{"compound": "anatase (O2Ti)", "system": "nitrogen–magnesium complex (N_{O}–Mg_{Ti}), charge 0, spin 1/2, about Cs symmetry, nucleus: Ti with 5 O at 1.77 to 2.06 Å and 1 N at 2.02 Å, 2.02 Å from the atom with the most spin", "method": "DD-PBE0 on HSE06 geometries", "remark": "the sign means little, as η is near 1", "quadrupole coupling constant eQV_zz/h for titanium-47 [MHz]": 37.9}
{"compound": "bare (111)-oriented rhodium surface", "system": "ordered monolayer of the amine C4H11N (R-NH2 → RNH2*, R = butyl), 4.02 molecules/nm², 1 per cell", "method": "BEEF-vdW on rev-vdW-DF2 geometries", "remark": "not checked against measurements", "average reaction energy per adsorbate (uncoated surface and gas as reference, negative = favourable) [eV]": -0.84, "work function Φ of the uncoated substrate [eV]": 5.35}
{"compound": "InAl3As4", "space_group": "P-43m", "system": "Se on As's site, an ordered alloy, with the pure elements as reservoirs", "method": "r2SCAN with HSE06 band edges", "remark": "not checked against measurements", "defect formation enthalpy with the Fermi energy at midgap [eV]": -0.27, "energetically most favorable charge state, Fermi level halfway between VBM and CBM [e]": 1}
{"compound": "interstitially dissolved S in the subsurface region of RuAl(110) terminated by Al and Ru", "system": "S: 1.3 at./nm², strongest-binding site 2.15–4.3 Å deep", "method": "rev-vdW-DF2", "remark": "metastable, as a structure with a displaced host atom lies lower", "perpendicular height of sulfur measured from the outermost atoms of the clean surface [angstrom]": -2.88, "nearest-neighbor S–Al distance [angstrom]": 2.11, "nearest-neighbor S–Ru distance [angstrom]": 2.21, "net Bader charge of S [e]": -1.08}
{"compound": "orthorhombic Si2Ti", "space_group": "Fddd, No. 70", "system": "randomly distributed substitutional Nb on Ti sites, mean over directions with stationary atoms, defect-to-lattice-site ratio 6.2:100, or 19% of the titanium positions", "method": "PBEsol + Kubo-Greenwood", "remark": "the extrapolation to zero broadening is over 20% unsure", "ρ_res [μΩ cm]": 10.8, "residual resistivity per unit defect concentration [μΩ cm per % of sites]": 1.7}
{"compound": "Pmc21 MgZnO2 doped with 2.6×10^21 cm^-3 Mo on Zn sites (12.5% substitution)", "system": "long-range-ordered alloy, q = 0 dopant with periodic images, r2SCAN lattice of the undoped host, site point group m, no SOC", "method": "TASK on r2SCAN geometries", "remark": "not checked against measurements; the host is distorted throughout the cell; another form is close in energy, and other methods may prefer it; one dopant per cell can't show mixed charge states", "number of free carriers per dopant atom in the host bands": 0.00}
{"compound": "ZrO2 (polar orthorhombic, No. 29) doped with Ge and Ce on 3.12% and 3.12% of the cation sites respectively", "system": "cell relaxed to zero stress, single Zr30GeCeO64 SQS, all units switched together through Pbcm, oxygen penetrating the cation planes", "method": "LDA", "remark": "the same calculation in r2SCAN+rVV10 missed its lab check; real films switch at far lower fields", "theoretical intrinsic coercivity from the steepest slope of the polarization-reversal path, forward [MV/cm]": 14.4, "intrinsic coercive field from the maximum slope of the switching path, backward [MV/cm]": 14.5}
{"compound": "amorphous Ga2O3", "system": "Ga atom (bonded to 4 O; 3.35 Å from the defect) at an O vacancy holding one H (charge -1; as H on metal; the missing O was bonded to 3 Ga; nearest metals Ga at 1.5 Å, Ga at 1.8 Å, Ga at 2.2 Å, Ga at 3.3 Å and Ga at 3.4 Å)", "method": "r2SCAN", "remark": "such values missed their lab check; a learned potential made the glass; metals trap two of the electrons", "quadrupole interaction constant C_Q of the ⁷¹Ga nucleus [MHz]": -20.4, "EFG tensor asymmetry": 0.37}
{"compound": "monoclinic O2Zr", "space_group": "P21/c, No. 14", "system": "niobium–magnesium complex (Nb_{Zr}–Mg_{Zr}), charge state -1", "method": "r2SCAN", "Bader charge of one O atom 0.5 Å from the defect center [e]": -1.19, "Bader charge of one O atom 2.3 Å from the defect center [e]": -1.26, "net Bader charge of one oxygen atom located 2.5 Å from the center of the defect, for the lower-valued of 2 kinds of site there [e]": -1.38, "Bader charge of one O atom 2.5 Å from the defect center (higher value of the 2 types at that distance) [e]": -1.25, "Bader charge of one Zr atom 2.7 Å from the defect center [e]": 2.65, "O Bader charge averaged over 3 atoms located 2.9 Å from the center of the defect [e]": -1.33}
{"compound": "ordered Hf0.5Zr0.5O2", "space_group": "Pc, No. 7", "system": "vacancy–silicon complex (v_{O}–Si_{Hf}), polar orthorhombic phase, Hf and Zr in alternate (001) planes, charge -1, spin 1/2, on the O site with 2 Hf and 1 Zr at a mean 2.11 Å, about C1 symmetry, nucleus: Zr with 7 O at 2.09 to 2.29 Å, 3.12 Å from the atom with the most spin", "method": "HSE06", "f-projected spin magnetization within the atom's PAW sphere [electrons]": 0.001}
{"compound": "aqueous oxidation of the Ge-Ge bond of GeH3-GeH3 (a cluster model of germanium) by H2O2 with HF", "system": "microsolvated by 3 additional waters, 1 M etchant with its components preassociated, oxidation in a single step", "method": "ωB97M-V/C-PCM//B3LYP-D4", "remark": "this method missed its lab check; probably too high, as this functional overestimates saddles with a long O-O bond", "GTS − G_reactants (separated reactants) for making 2 Ge-O bonds, breaking Ge-Ge and O-O and transferring H, at 25 °C [kJ mol⁻¹]": 172.3}
{"compound": "O2 interstitial in amorphous In-Zn oxide with a cation ratio of In:Zn = 1:1", "system": "averaged over sites neighbouring voids", "method": "HISS", "remark": "a learned potential made the glass; not checked against measurements, and a related check on crystals missed", "defect correlation energy U_eff [eV]": 0.25}
{"compound": "reactant complex of the gas-phase protolysis WH2Cp2 + CH3CH2OH → WH(CH3CH2O)Cp2 + H2", "system": "S = 0", "method": "PBE0-D3(BJ)//ωB97X-D3(BJ)", "remark": "not checked against measurements", "relative enthalpy at 298 K (vs. separated reactants) [kJ mol⁻¹]": -31.7}
{"compound": "a-In-Zn-O (cation ratio In:Zn = 2:1)", "system": "Zn atom (neighbours O at 1.91, 1.92 and 2.02 Å; H at 1.74 Å; nearest metal In at 3.12 Å; 1.74 Å from the defect) at an O vacancy with one H 3.8 Å away (charge -1; as H on metal; the missing O was bonded to 3 In and 1 Zn; the metals nearest to the vacant site are Zn at 1.8 Å, In at 1.8 Å, In at 2.2 Å, Zn at 2.9 Å and In at 3.2 Å)", "method": "r2SCAN", "remark": "such values missed their lab check; a learned potential made the glass; it may ionize in a larger cell; metals trap two of the electrons, and in HSE06 such forms are almost never as stable as charge +1", "C_Q (e²qQ/h) of ⁶⁷Zn [MHz]": -19.9, "EFG tensor asymmetry": 0.70}
{"compound": "4H-CSi", "system": "vacancy–titanium complex (v_{C}–Ti_{Si}), 4H structure, charge state -2, at the carbon site coordinated by 4 Si at 1.88 to 1.90 Å and the silicon site coordinated by 4 C at 1.88 to 1.89 Å", "method": "r2SCAN", "remark": "such values missed their lab check", "carbon 1s initial-state chemical shift in binding energy, referenced to the perfect lattice and averaged over the 2 atoms in the lower-valued of 2 distinct sets lying 2.6 Å from the centre of the defect [eV]": -1.29, "C 1s BE shift vs. defect-free bulk in the initial-state approximation (single atom 2.6 Å from the defect centre, higher-valued of 2 environments at this distance) [eV]": -1.21, "C 1s binding energy shift relative to defect-free bulk in the initial-state approximation (single atom 3.0 Å from the defect centre) [eV]": -0.72, "ΔEB(C 1s) relative to the perfect crystal (initial state, mean of 2 atoms 3.2 Å from the defect centre) [eV]": -0.93, "ΔEB(C 1s) relative to the perfect crystal (initial state, mean of 2 atoms 3.5 Å from the defect centre) [eV]": -0.66, "ΔEB(C 1s) relative to the perfect crystal (initial state, mean of 2 atoms 3.6 Å from the defect centre) [eV]": -0.56}
{"compound": "CH3NCHCCH2 adsorbed on Al/Cu-terminated θ-CuAl2(101)", "method": "rev-vdW-DF2", "remark": "this method missed its lab check", "formation energy taking CH4(g), NH3(g) and H2(g) as reference states [eV]": 3.88}
{"compound": "GaSe-type InTe in a parallel bilayer, interlayer slip from the AbbA BccB to the AbbA CaaC stacking", "system": "stacking listed bottom to top, anions in uppercase", "method": "rev-vdW-DF2", "remark": "not checked against measurements; sensitive to the choice of valence shells", "layer-layer binding energy [meV/Å²]": 15.55, "sliding activation barrier Ea [meV per unit cell]": 25.04, "area-normalised energy barrier to interlayer sliding [meV/Å²]": 1.547, "max. interlayer shear stress [MPa]": 313}
{"compound": "step in which adsorbed CH3NC(CH3)NCH2 and adsorbed O react to give adsorbed CH3NC(CH3)NCH and adsorbed OH on Cu(111)", "method": "rev-vdW-DF2", "breaking C-H bond distance at the TS [angstrom]": 1.34, "hydrogen-oxygen distance in the activated complex (bond being formed) [angstrom]": 1.29, "abs(ν_imag) at the TS, rigid slab [cm-1]": 1309, "net QTAIM charge on the adsorbate in the transition state [e]": -1.15, "zero-point energy contribution to the forward activation barrier [eV]": -0.14}
{"compound": "hexagonal Pd2Si", "space_group": "P-62m, No. 189", "system": "Ru impurity, chemical potentials bounded by the elemental phases or spontaneous vacancy formation, competing compounds not considered", "method": "optB86b-vdW on r2SCAN geometries", "remark": "the same calculation in r2SCAN missed its lab check", "activation energy for Pd-vacancy-mediated diffusion at equilibrium under Pd-rich conditions, referenced to the most stable site [eV]": 2.92, "Si-rich equilibrium activation enthalpy of diffusion via V_Pd, with its most stable site as the zero of energy [eV]": 1.91}
{"compound": "Σ3 (112)[1-10] symmetric tilt grain boundary in L1₂ Al3Sc with Ni at the Al site", "system": "solute concentration per unit boundary area: 1.22 nm⁻²", "method": "r2SCAN + Landauer transport", "remark": "this method missed its lab check on pure metals' clean boundaries; may not be converged", "solute-induced increase in specific grain boundary resistance [fΩ m²]": 0.31, "area-specific resistance [fΩ m²]": 2.09, "mean electron reflection probability [%]": 54.0, "area-normalized Landauer conductance [×10¹⁵ S/m²]": 0.2585}
{"compound": "diamond(100)-(2×1), with one H on each dimer atom, after replacing 11.9 H per nm² by F", "system": "reaction H(surface) + HF(g) → F(surface) + H2(g), cell area 1.01 nm²", "method": "RPBE//r2SCAN+rVV10", "remark": "r2SCAN+rVV10 missed its lab check on metals", "average ΔE of reaction over the coverage range from zero to the present coverage [eV]": 1.11, "average ΔE of reaction over the coverage range from 7.9 per nm² to the present coverage [eV]": 1.50}
{"compound": "clean TiN(100)", "system": "C atom (in C5H5; bonded to H and 2 C; C-C 1.41 Å) of reacted NiCp2 (split into C5H5Ni (on N) and C5H5 (on Ti)), θ = 0.86 nm⁻²", "method": "RPBE ΔSCF on r2SCAN+rVV10 geometries", "remark": "not checked against measurements; other products may be lower", "work-function-corrected C 1s binding energy shift vs. C with 4 bonded H neighbours in CH4 vapour (Φ of the adsorbate-free surface added) [eV]": -4.04}
{"compound": "zinc-blende GaAs", "space_group": "F-43m", "system": "Ir on Ga's site", "method": "r2SCAN with HSE06 band edges", "remark": "unreliable, as a larger cell changes the relaxation energy greatly", "lattice relaxation energy for electron capture by the +1 charge state [eV]": 0.25}
{"compound": "monoclinic HfO2", "space_group": "P21/c, No. 14", "system": "nitrogen–indium complex (N_{O}–In_{Hf}), minimum-energy configuration at every charge state", "method": "DD-r2SCAN", "remark": "the supercell may bias an open shell's anisotropy; not checked against measurements", "strain derivative of the defect formation energy, dE_f/dε, for biaxial tension in the (001) plane, q = +1, EF at the VBM [meV/%]": -90, "dE^f/dε under [100] uniaxial tension, charge state +1, EF = EV [meV/%]": -36}
{"compound": "reaction Al(CH3)3I* + ZrI3* → Al(CH3)2I* + Zr(CH3)I3* on Al-terminated D023-ZrAl3(110)", "method": "harmonic transition-state theory on RPBE//rev-vdW-DF2", "remark": "the saddle is only one stage's, and another may be higher; the barrier may be too low, as DFT didn't follow the whole path; DFT didn't follow the whole path", "log10 of the reverse rate constant in s⁻¹ at 300 °C, per site at unit coverages": 5.3}
{"compound": "a-Ga-Zn-O (cation ratio Ga:Zn = 1:1)", "system": "O atom (bonded to 2 Ga and 1 Zn; 3.68 Å from the defect) at an O vacancy (charge 0; the missing O was bonded to 2 Ga and 1 Zn; nearest metals Ga at 1.7 Å, Zn at 1.9 Å, Ga at 2.9 Å, Ga at 3.0 Å and Ga at 3.6 Å)", "method": "HSE06 on r2SCAN geometries", "remark": "such values missed their lab check; a learned potential made the glass; includes a lasting rearrangement of the glass", "¹⁷O QCC (C_Q) [MHz]": 6.02}
{"compound": "amorphous mixed oxide of indium, gallium and zinc in the atomic proportions 1:1:4", "system": "O atom (bonded to 2 In and 2 Zn; 3.10 Å from the defect) at interstitial H (charge -1; as a hydroxyl; nearest metals Zn at 2.5 Å, In at 2.6 Å, Zn at 2.9 Å, In at 2.9 Å and Zn at 3.4 Å)", "method": "r2SCAN", "remark": "such values missed their lab check; a learned potential made the glass; metals trap two of the electrons, and in HSE06 such forms are almost never as stable as charge +1; includes a lasting rearrangement of the glass", "¹⁷O QCC (C_Q) [MHz]": 3.43, "EFG tensor asymmetry": 0.46}
{"compound": "rearranged form of bare β-Si3N4(0001), after adsorbing 2.7 Cl per nm²", "system": "reaction HCl(g) → Cl(surface) + 1/2 H2(g), 1.50 nm² cell", "method": "HSE06//r2SCAN+rVV10", "remark": "not checked against measurements; a rebuilt layer, which a real surface needn't reach; its edge-sharing tetrahedra may be unusually reactive", "average ΔE of reaction over the coverage range from zero to the present coverage [eV]": -1.07}
{"compound": "cubic ordered Mg0.25Zn0.75Se", "space_group": "P-43m, No. 215", "system": "gold at the zinc position, ordered alloy", "method": "HSE06", "remark": "spin-orbit coupling matters here, and is left out; less sure for a partly filled d or f shell; a lower state may be missing; the host's gap may be too narrow", "trap level Et − Ev (+1/0) [eV]": 0.15, "trap depth Ec − Et (+1/0) [eV]": 2.49, "trap level Et − Ev (0/-1) [eV]": 0.89, "trap depth Ec − Et (0/-1) [eV]": 1.75}
{"compound": "individual Hf adatom at the Al(111) B-step with triangular microfacets", "method": "r2SCAN+rVV10", "remark": "the adatom is metastable, as it's lower once it enters or rearranges the surface", "total-energy difference, adatom at the base of the step minus adatom on the terrace [eV]": -1.251}
{"compound": "cubic Al2Au", "space_group": "Fm-3m, No. 225", "system": "vanadium diffusion by exchange with a vacancy, on the Al sublattice, in a pair with one Al vacancy", "method": "PBEsol on r2SCAN geometries", "remark": "the same calculation in r2SCAN missed its lab check", "activation energy for diffusion with a frozen-in vacancy concentration [eV]": 0.94}
{"compound": "zinc-blende BP", "space_group": "F-43m, No. 216", "system": "hydrogen at the phosphorus position, q = +2, H relaxed off-site, no electron–phonon scattering, defect density 1e20 cm⁻³", "method": "HSE06 (partly with r2SCAN force constants) + T-matrix and Boltzmann transport", "remark": "the same calculation in r2SCAN missed its lab check on dopants that give free carriers; from a small supercell, whose images affect the defect strongly", "average defect scattering rate of 1.5 THz phonons from mass contrast alone [ns⁻¹]": 0.030, "average defect scattering rate of 2 THz phonons from mass contrast alone [ns⁻¹]": 0.093, "average defect scattering rate of 3 THz phonons from mass contrast alone [ns⁻¹]": 0.45, "average defect scattering rate of 4 THz phonons from mass contrast alone [ns⁻¹]": 1.4, "average defect scattering rate of 6 THz phonons from mass contrast alone [ns⁻¹]": 6.6, "average defect scattering rate of 8 THz phonons from mass contrast alone [ns⁻¹]": 26}